First-principles data

Q: What does r²SCAN molecular dynamics give for the recoil ejection of Cl from the surface of hydroxylated α-Al2O3(0001), with 15.3 bridging OH per nm², then modified (OH replaced by Cl: 0.7 per nm²) (kick along the outward normal to the Cl atom, which has 1 Cl-Al bond to the surface and is outermost, 1.37 nm² cell at 0 K, one trajectory after a recoil of 6.358 eV)?
A: The perpendicular kinetic energy E_⊥ of Cl at 8.8 fs is 6.13 eV, the perpendicular kinetic energy E_⊥ of Cl at 17.8 fs is 5.69 eV, the perpendicular kinetic energy E_⊥ of Cl at 26.8 fs is 5.22 eV, the perpendicular kinetic energy E_⊥ of Cl at 37.3 fs is 4.70 eV, the perpendicular kinetic energy E_⊥ of Cl at 46.3 fs is 4.30 eV and the perpendicular kinetic energy E_⊥ of Cl at 56.8 fs is 3.91 eV.

Task: estimate the r²SCAN molecular dynamics result for the recoil ejection of Cl from the surface of clean Cu(110) + 11.2 Cl/nm² (kick along the outward normal to the Cl atom, which has 2 Cl-Cu bonds to the surface and is outermost, 0.72 nm² cell at 0 K, one trajectory after a recoil of 4.817 eV).
Answer: perpendicular kinetic energy E_⊥ of Cl at 103.72 fs 1.03 eV